Calculations on Cd substituting for Ga in In2GaAlO6 in R3 (1 in 4) with DFT (PBEsol) yield a unit-cell edge length a of 5.228 Å, a unit cell dimension c of 14.05 Å, a mean distance between the dopant and its 6 nearest neighbours of 2.220 Å and a relative change in volume per atom of 2.013 %. With DFT (PBEsol), we obtain for the fluorite-type CoSi₂ (110) surface (thickness t = 9.4 Å) an electron work function of 4.96 eV. When CoSi2 (Fm-3m) is measured, the work function is 4.4 eV.